{"formula": "GeAsSe", "sg": "Pnna", "case": "interstitial P", "xc": "r²SCAN+rVV10", "remark": "the guest may have taken a host atom's site", "shortest P–As bond length, q = +1 [Å]": 2.35}